Simulation summary

- grain-boundary diffusion of Mg along the (10-11)[1-210] symmetric tilt boundary of hcp Ru: r²SCAN (remark: this method missed its lab check) migration barrier of the pair of substitutional Mg and a vacancy on Ru sites (along [1-210]) 2.04 eV, migration barrier of the pair of substitutional Mg and a vacancy on Ru sites (along [10-1-2]) 2.65 eV